Computed values

PET-OMat-S (machine-learned potential) predicts that Fe2PtNi5 (space group Pmmm) has an enthalpy of formation of -0.12 eV per atom.

DFT-PBE predicts that Cd6PAs3 (space group R-3m, rhombohedral) has an enthalpy of formation of 0.08 eV per atom.

DFT-PBE predicts that VCuAsO6 (space group Cc, monoclinic) (remark: doubtful: it includes the strain energy of another functional's geometry) has an enthalpy of formation of -1.32 eV per atom.

DFT-PBE predicts that SnRuCa2O6 (space group P4/mmm, tetragonal) has an enthalpy of formation of -1.86 eV per atom.

revPBE predicts that WTiO5 (space group I4mm, tetragonal) has an enthalpy of formation of -2.31 eV per atom.

DFT (LDA) gives Ga2Sr4PN (space group Amm2, orthorhombic) (remark: doubtful: it includes the strain energy of another functional's geometry) an enthalpy of formation of -0.69 eV per atom.

DFT-PBE gives LuNbO4 (space group Cmmm) (remark: doubtful: it includes the strain energy of another functional's geometry) an enthalpy of formation of -3.00 eV per atom.

MACE-MPA-0 (machine-learned potential) gives Co2W2Ta (space group I4/mmm, tetragonal) an enthalpy of formation of 0.09 eV per atom.

r2SCAN+rVV10 gives SnPdCuAg (space group Pm, monoclinic) (remark: doubtful: it includes the strain energy of another functional's geometry) an enthalpy of formation of -0.17 eV per atom.

SevenNet-0 (machine-learned potential) gives PtCuAsI (space group P3m1, trigonal) an enthalpy of formation of -0.11 eV per atom.

DFT (LDA) predicts that ZnMgO2 (space group P3m1, trigonal) has an enthalpy of formation of -2.35 eV per atom.

BLYP gives Al10MoW (space group P312, trigonal) (remark: doubtful: it includes the strain energy of another functional's geometry) an enthalpy of formation of -0.18 eV per atom.

DFT-PBE gives NiCoMg (space group Amm2, orthorhombic) an enthalpy of formation of -0.12 eV per atom.

DFT-PBEsol gives Ga2Al3Sb4As (space group Imm2) an enthalpy of formation of -0.16 eV per atom.

DFT-PBE predicts that SrTiNi2Sb2 (space group R3m) has an enthalpy of formation of -0.60 eV per atom.

SevenNet-l3i5 (machine-learned potential) gives Co2Ni2VSi3 (space group Pm) an enthalpy of formation of -0.44 eV per atom.